Q: What does r2SCAN meta-GGA give for a neutral vacant Zr site in SnRhZr (P-62c) (Zr-rich)?
A: The defect formation energy without geometry optimisation is 3.63 eV and the change in total magnetization is 0.0 μ_B.